Calculated properties

formula & case & functional & remark & mean position of the second-lowest minority-spin-channel W-d state in the conduction band with respect to the valence-band top [eV] & lower band edge of the second-lowest W d minority-spin level in the CB above the VB edge [eV] & second-lowest minority-spin W-d level in the conduction band, top edge vs. VBM [eV] & occupation of the second-lowest minority-spin W d level in the CB [%] & W site share of the second-lowest spin-minority W d resonance in the conduction band [%] \\
\hline
InGaZnO4 (R3m) with [W_Zn] = 4.9×10²⁰ cm⁻³ (4% of all Zn sites) & layered crystal, Ga and Zn never sharing a layer, neutral dopant supercell, cell not relaxed after doping (undoped r2SCAN lattice), 3m site, no spin-orbit & TASK on r2SCAN geometries & not checked against measurements & 5.68 & 5.65 & 5.69 & 0.0 & 58 \\